{"compound": "La6Rh3Te", "space_group": "P2_1/m", "method": "r2SCAN+rVV10", "energy of formation [eV/atom]": -0.85}
{"compound": "hexagonal FeInO3", "space_group": "P6_3/mmc", "method": "r2SCAN+rVV10", "elongation of the equilibrium shape": 1.02, "flatness of the equilibrium shape": 1, "share of the equilibrium shape on its main form of face [%]": 39, "mean surface energy of the equilibrium shape [J/m²]": 1.55, "formation energy of a 5 nm particle [eV per atom]": -1.664, "sphericity of the equilibrium shape": 0.95}